DFT-r2SCAN gives stannite Cu2CdSiTe4 [I-42m, no. 121] (+1% biaxial strain in the (001) plane) an energy relative to the unstrained structure of 1.122 meV/atom and an average in-plane stress (tensile positive) of 0.633 GPa.
DFT (LDA) gives NbPd2Pt [P4/mmm, no. 123] a V/N of 14.8 Å³ per atom.
revTPSS predicts that Ta2VC3 [P-3m1, no. 164] has a V/N of 10.4 Å³ per atom.
DFT-HSE06 gives Rb2ScGaBr6 [R-3, no. 148] a calculated energy band gap of 3.71 eV.
HSEsol gives ordered Ga0.2Al0.8As [I-4m2, no. 119] a calculated energy band gap of 2.00 eV.
SevenNet-0 (machine-learned potential) gives ordered Cd0.25Zn0.75O [Amm2, no. 38] a V/N of 14.1 Å³ per atom.
vdW-DF2 gives YHfB4 [P6/mmm, no. 191] (1 + 1 superlattice) an electronic density of states near the Fermi level (within about 0.4 eV) of 0.237 states/eV per atom.
PET-OMat-S (machine-learned potential) predicts that ordered TiPtGe0.5Si0.5 [R3m, no. 160] has a formation energy per atom of -0.91 eV atom⁻¹.